crystal; symmetry; case; functional; remark; carrier thermal conductivity at 300 K according to the Wiedemann–Franz law [W/(m·K)]; κph ∥ a [W/(m·K)]; b-direction phonon thermal conductivity kph [W/(m·K)]; c-axis phonon thermal conductivity kph [W/(m·K)]
Ta3B2; P4/mbm, No. 127; at 300 kelvin; r2SCAN; "metallic, and in good metals electrons carry most of the heat; the lattice part leaves out scattering by electrons, so may be too high"; 79; 140; 140; 220